r2SCAN meta-GGA gives the Ga_Ag–In_Ag defect pair in silver (Fm-3m, No. 225) (108-site supercell) a Ga–In separation in the most stable configuration found of 5.04 angstrom.